When the reaction Hf(NMe2)4 → Hf(NMe2)3* + NMe2* (Hf(NMe2)4 = tetrakis(dimethylamido)hafnium) at a full inhibitor layer of butanethiol (bound by BuSH → C4H9S* + H*; 0.8 per nm²) on clean a-HfO2 surface (cell footprint 1.19 nm²) is calculated with r2SCAN+rVV10 (remark: an unconfirmed saddle; one patch of a glass that a learned potential made), the shorter of the two reacting Hf-O distances at the TS is 2.09 Å, the longer reacting Hf-O distance at the transition state is 2.13 Å, the shorter of the two reacting N-Hf distances at the TS is 2.15 Å and the longer reacting N-Hf distance at the transition state is 4.17 Å.